AlN, substitutional B impurity at the Al site complexed with a N self-interstitial, charge +2, spin 1/2, about Cs symmetry, nucleus: N with 2 N at 1.40 to 1.41 Å and 1 B at 1.45 Å, part of the defect and with the most spin / DD-PBE0 on HSE06 geometries / a_iso(¹⁴N): 38.4 MHz / dipolar hyperfine coupling T of ¹⁴N (A∥ = A_iso + 2T): 34.8 MHz / ¹⁴N quadrupole coupling constant e²qQ/h: 4.07 MHz / spin density integrated over the atom's Voronoi cell: 0.556 electrons